Simulation summary

Formula, Symmetry, Functional, net spin moment [Bohr magnetons per atom]
Cu3Fe, I4/mmm, LDA+SOC, 0.7
Ni6Pd5Ir, Pmm2, PBEsol, 0.5